DFT results

layered hexagonal ScN | GW (G₀W₀@PBE) | calculated direct gap E$_g$,dir 2.214 eV [experiment: ScN (rock-salt, Fm-3m): smallest direct gap = 2.1 eV]
OsIrS$_4$ [P2/m] | r2SCAN | density of states within about 0.2 eV of the Fermi energy 0.846 states/eV per atom